r2SCAN run on LaRhAl5 in P4/mmm finished: reflectivity (450 nm) = 54 %, reflectivity (550 nm) = 50 %, reflectivity (633 nm) = 55 %, reflectivity (650 nm) = 55 %